{"compound": "ordered Sc0.125Al0.875N", "space_group": "No. 8", "system": "W_i defect, alloy with an ordered atomic arrangement", "method": "hybrid DFT (HSE06)", "closest tungsten–nitrogen distance, charge state +6 [Å]": 1.82, "closest tungsten–nitrogen distance, charge state +5 [Å]": 1.83, "closest tungsten–nitrogen distance, charge state +4 [Å]": 2.01, "closest tungsten–nitrogen distance, charge state +3 [Å]": 2.12, "closest tungsten–nitrogen distance, charge state +2 [Å]": 2.14, "closest tungsten–nitrogen distance, charge state +1 [Å]": 2.26}